Simulation summary

According to HISS, an O vacancy near the interface of amorphous HfO2 on amorphous InGaZnO4 (2.0 Å into the amorphous InGaZnO4 from interface 2, at a site bonded to 2 Ga + 1 In + 1 Zn) (remark: one site in one model; shallow levels aren't counted; a nearby site is lower; a lower state of another sort isn't counted; a lower structure may be missing) has a stable charge state q for any EF in the a-InGaZnO₄ gap of 2 e.
At the HSE06 level, H-decorated O vacancy near the interface of amorphous Al₂O₃ on amorphous InGaZnO₄ (0.7 Å from interface 2 on the amorphous InGaZnO₄ side) (remark: one site in one model; shallow levels aren't counted; the passivant doesn't stay bonded at the defect) shows a stable charge state q for any EF in the a-InGaZnO₄ gap of 3 e.
According to HSE06, an O vacancy with added H near the interface of amorphous SiO2 on amorphous InGaZnO4 (model 2) (2.3 Å into the amorphous InGaZnO4 from interface 1) (remark: one site in one model; shallow levels aren't counted; the passivant doesn't stay bonded at the defect; a nearby site is lower; a lower state of another sort isn't counted; includes a wider rearrangement of the stack) has a stable charge state q for any EF in the a-InGaZnO₄ gap of 3 e.